Task: estimate the PBEsol result for Ba3ZnSe4 (space group R-3c) (+1.6% uniaxial strain along [0001]).
Answer: median optical transition energy 5.188 eV, strain energy 1.331 meV per atom and uniaxial stress σ (positive in tension) 0.900 GPa

Q: What does PBEsol give for ordered LaAl0.5In0.5O3 (space group R-3, #148)?
A: The median optical transition energy is 8.233 eV.

Task: estimate the r²SCAN result for NaLi2AcP2 (sodium lithium actinium phosphide) (space group P-3m1, #164) (uniaxially strained by +0.8% along [0001]).
Answer: median optical transition energy 4.341 eV

Q: What does r²SCAN give for RbScGaF7 (rubidium scandium gallium fluoride) (space group Imma, #74)?
A: The median optical transition energy is 14.04 eV and the E − E(Amm2 ordering) is -10.44 meV per atom.

Task: estimate the r²SCAN result for strontium peroxide (space group Pnma, #62) (biaxially strained by -0.8% in the (001) plane).
Answer: median optical transition energy 10.09 eV and average in-plane stress (tensile positive) -0.732 GPa

Q: What does r2SCAN-L give for BaGe3Te4 (space group Pm, #6)?
A: The median optical transition energy is 2.769 eV.

Task: estimate the LDA result for K2Au2HfTe4 (space group C222).
Answer: median optical transition energy 3.038 eV

Q: What does HLE17 give for perovskite KYbF3 (remark: 4f levels left out)?
A: The median optical transition energy is 18.95 eV.